DFT (PBEsol) run on SiSn(100) slab [Pmm2], 10.5 Å film, hydrogen-capped finished: ionization potential = 4.47 eV
HSE06@PBE run on SnSSe [C2/m], nanosheet, 3 layers finished: ionization potential = 6.64 eV
HSE03 run on TaAlO4(001) slab [C2/m], 6.1 Å film finished: ionization potential = 7.76 eV
HSEsol run on zinc-blende SiGe(110) slab [F-43m], 9.8 Å film, hydrogen-capped finished: ionization potential = 4.95 eV
DFT (r2SCAN) run on Sc4YN5(001) slab [I4/m], 6.8 Å film finished: ionization potential = 3.50 eV
DFT (PBEsol) run on MgLiN, (101)-oriented film, about 12 Å thick, with Cu for the outermost Li finished: ionization potential = 3.49 eV
DFT (PBEsol) run on lacunar spinel GaV4S8(001) slab [F-43m], 4.9 Å film finished: ionization potential = 5.15 eV
DFT (r2SCAN) run on CsNC(010) slab [Amm2], 14.4 Å film finished: ionization potential = 6.00 eV
DFT-LDA run on rock-salt NaF(001) slab [Fm-3m], 4.5 Å film finished: ionization potential = 7.17 eV
DFT-LDA run on GeSiO4(110) slab [C2221], 10.2 Å film finished: ionization potential = 8.67 eV
HSE06@PBE run on GaAlTe2, Pb incorporated on the Ga sublattice (Pb_{Ga}) in a sheet, 20% Pb (remark: doubtful) finished: ionization potential = 4.66 eV
DFT (PBE) run on HfGeO4 [I-4m2], (100) surface, 5.8 Å film finished: ionization potential = 6.42 eV
DFT (PBEsol) run on CdMnSeTe [R3m], (11-20) surface, 6.5 Å film (remark: not the ground state) finished: ionization potential = 4.61 eV
DFT (PBEsol) run on TaAlLi4O6(010) slab [Amm2], 15.5 Å film finished: ionization potential = 5.10 eV
PBEsol+D3(BJ)+U run on CdI2-type H2ZnO2, nanosheet, 2 layers finished: ionization potential = 4.05 eV
DFT (r2SCAN) run on vacancy-ordered double perovskite Rb2TeCl6(111) slab [Fm-3m], 6.1 Å film finished: ionization potential = 6.28 eV
rev-vdW-DF2 run on W2Se3Te [Pmn21], nanosheet, 1 layer (remark: doubtful) finished: ionization potential = 4.98 eV
DFT (PBE) run on Zn3SSe2 [P3m1], (11-20) surface, 4.0 Å film finished: ionization potential = 5.92 eV
rev-vdW-DF2 run on SnBiSbTe4 [R3m], sheet, 2 layers (remark: doubtful) finished: ionization potential = 5.03 eV
PBE+rVV10L run on InGaSe2, sheet (remark: doubtful) finished: ionization potential = 5.90 eV
SCAN run on GeSb2Se2Te2 [R3m], nanosheet, 2 layers (remark: doubtful) finished: ionization potential = 5.77 eV
HSE03 run on Mo2SeS3, nanosheet finished: ionization potential = 6.04 eV
revTPSS run on alpha-cristobalite SiO2(100) slab [P41212], 7.6 Å film finished: ionization potential = 8.04 eV [measured: SiO2 (amorphous): ionisation energy 9.4 eV]
DFT-LDA run on MnBi2Se2Te2 [R-3m], sheet, 2 layers finished: ionization potential = 4.79 eV